RPA@r2SCAN run on Pd2PtIn3 [No. 164] finished: mixing energy relative to PdIn and PtIn in the Pm-3m structure = -7.249 meV atom⁻¹